Simulation summary

calcium rhodium gallium germanide CaRh2GaGe in P4/nmm, No. 129, (100) facet, 6.2 Å slab; vdW-DF (remark: doubtful: it includes the strain energy of another functional's geometry); surface energy 1.15 J/m2
indium gallium aluminum nitride In2GaAl3N6 in R3, No. 146; HSE06; calculated widest gap near the Fermi level 2.720 eV; calculated gap between filled and empty levels 2.720 eV
La-Sn-Bi compound LaSnBi2 in P4/mmm, No. 123, neutral interstitial Bi, 32-atom simulation cell, with respect to the elemental phases; r²SCAN; formation energy 1.52 eV
SnGe2Se2Te in P3m1, Sb substituting for Ge (site 2 of 4), 1 in 12; HSE06 (remark: doubtful: it includes the strain energy of another functional's geometry); substitution energy 0.74 eV